Simulation summary

Within r²SCAN+rVV10, RbLiHfSe3 (P21/m) is found to have a mean Bader basin volume V_Bader of Rb of 28.0 Å^3, a mean Bader basin volume V_Bader of Li of 3.4 Å^3, a mean Bader basin volume V_Bader of Hf of 13.4 Å^3 and a mean Bader basin volume V_Bader of Se of 37.0 Å^3. Within r2SCAN meta-GGA, Ba2OsO6 (Fm-3m) is found to have an atomic volume of 15.4 Å^3/atom. Within r2SCAN meta-GGA, K4ThMo4O16 (I41/a) is found to have a splitting of the top two valence bands of 0.00 eV. Within r2SCAN meta-GGA, Sr2Zn4Sn3Ge (P-4m2) is found to have a resistivity–mean free path product along the worst axis of 109 ×10⁻¹⁶ Ω m². Mg7Al10 (R-3m) was studied in r2SCAN meta-GGA, where its Al 3p orbital occupancy per atom equals 2.7 and its centre of gravity of the occupied Al 3p states with respect to the Fermi energy equals -3.54 eV. ZrTi3Co2 (Cmcm) was studied in r2SCAN meta-GGA, where its atomic volume equals 15.6 Å^3/atom. Ba3InRhO6 (R-3c) was studied in r2SCAN meta-GGA, where its splitting of the top two valence bands equals 0.00 eV. Rb4Dy3NpS8 (R-3m) was studied in r²SCAN+rVV10 shifted to the HSE06 gap (remark: 4f levels left out), where its calculated absorption onset energy minus bandgap equals 0.05 eV, its threshold energy for direct absorption of 10 per micrometer equals 4.30 eV, its direct absorption coefficient at 589 nm equals 3.5 per μm and its theoretical maximum power conversion efficiency of a 0.5 μm thick solar cell from direct absorption equals 24.2 %.